Computed values

[HSE06 band edges on the r²SCAN+rVV10 line-up] shorted FeCAP made of (001)-oriented Pca21 Hf₀.₅Zr₀.₅O₂ and Ir(111) electrodes, thickness = 8 cation planes, ordered alloy configuration, misfit strain applied to the fcc Ir electrodes, abrupt interfaces and a single domain assumed, polarization w.r.t. nonpolar cubic fluorite (remark: this method missed its lab check; the electrode is strained by up to 6.7%): hole barrier (interface that the polarization points toward) = 2.17 eV